DFT results

trigonal NaGeBiTe₃ (P3m1), ε_[0001] = +1%, uniaxial by rMGGAC → mh* (harmonic average over directions) 0.558 mₑ